Simulation summary

titanium impurity at the CSL Σ9 (114)[1-10] symmetric tilt boundary in fcc iridium (areal solute density 1/1.25 nm⁻²) was studied in GGA-PBEsol (remark: the same calculation in r2SCAN missed its lab check), where its min E_seg vs. substitutional solute in bulk Ir (E_seg < 0: segregation favored) equals -0.44 eV. Within RPBE, Si at the coincidence interface of Ir(111) with TiN(001) (one solute atom per 1.02 nm², matched at 16:11 surface cells, rotated by 4.3°, TiN strained by 3.6% and 0.3%) (remark: not checked against measurements; an idealized interface, with no sites tried inside the TiN) is found to have a min E_seg vs. substitutional solute in bulk Ir (E_seg < 0: segregation favored) of -0.57 eV. Within RPBE, the Sn impurity at a coherent Ir(111)–Ru(0001) interface (0.77 nm² of interface per solute atom, supercell with 1:1 surface cells, rotation angle 0°, in-plane strains in Ru of 0.5% and 0.5%) (remark: not checked against measurements; an idealized interface, with no sites tried inside the Ru) is found to have a min E_seg vs. substitutional solute in bulk Ir (E_seg < 0: segregation favored) of -0.04 eV. Within r²SCAN, Ni segregant at the O-terminated Ir(111)/SiO₂(0001) coincidence interface (SiO₂ as α-quartz) (solute replacing Ir, d = 0.9 Å from the interface plane, solute density 1/0.83 nm⁻², coincidence cell 13:4, twist 13.9°, ε(SiO₂) = -0.4%, -0.4%) (remark: not checked against measurements; an idealized interface, with no sites tried inside the SiO2; the partner has distorted; may depend strongly on the coverage) is found to have a ΔE_seg (bulk Ir substitutional reference, negative = exothermic segregation) of -0.57 eV.